Task: estimate the ωB97X-D3(BJ) result for gaseous Ir(C2H4)2Cp.
Answer: electric dipole magnitude 1.51 D

Q: What does PBE0-D3(BJ) give for the gas-phase reaction ScCp2(OSiMe3) → ScCp2 + OSiMe3?
A: The d_reactant(Sc-O), leaving ligand is 1.903 Å, the total Wiberg-Mayer bond index to the leaving ligand is 0.85, the relaxed force constant of the bond that breaks is 280 N/m, the net Bader charge on the leaving group in the reactant is -0.71 e and the bond snapping energy (electronic, unrelaxed fragments) is 540 kJ mol⁻¹.

Task: estimate the DD-PBE0 result for interstitial O in amorphous In-Ga-Zn oxide (In:Ga:Zn = 2:1:2) (at a site where it rests at charge 0 as a peroxide ion, with O bonded to Ga at 1.93 Å, In at 2.32 Å, In at 2.50 Å, and O bonded to Ga at 1.99 Å, Zn at 2.05 Å) (remark: a learned potential made the glass; not checked against measurements, and a related check on crystals missed; a single hole may be bound too weakly; one site in one model; includes a lasting rearrangement of the glass).
Answer: Ec − ε(1-/0) 0.60 eV, Ec − ε(2-/1-) 1.47 eV, ε(1-/0) − Ev 2.49 eV and ε(2-/1-) − Ev 1.62 eV

Task: estimate the HISS result for Ir on Si's site in alpha-quartz SiO2 (P3221) (net spin 2 μB at charge -1 and 1 μB at charge -2) (remark: such barriers missed their lab check, and real ones can be far lower).
Answer: Marcus electron-capture barrier, q = -1 0.07 eV